Q: What does PBE0@PBE give for CaC2-II [C2/c, #15]?
A: The calculated band gap is 4.03 eV.

Task: estimate the MACE-MPA-0 (machine-learned potential) result for the (10-11) facet of Ni6MoSi6 [P6/mmm, #191] (t_film = 7.4 Å).
Answer: surface energy 1.81 J/m2

Task: estimate the rev-vdW-DF2 result for Nb2W2SSe7 [Pm] (remark: doubtful).
Answer: density of states within about 0.4 eV of the Fermi level 0.376 states/eV per atom

Task: estimate the r²SCAN result for a 2D slab of NbWS4 [Pm, #6] (layer count 1) (remark: doubtful: it includes the strain energy of another functional's geometry).
Answer: formation energy -1.00 eV/atom